formula  system  method  remark  surface energy per unit area (mean of both faces) [J/m²]  ΔE_tot w.r.t. the bulk P21/c phase [meV per cation]  vacuum-level difference ΔE_vac between the two sides (absolute value) [eV]
free-standing (-111) slab of monoclinic (P21/c) HfO2 with 5 cation layers  2×1 cell, bare  r2SCAN+rVV10  not checked against measurements  1.50  409.2  0.00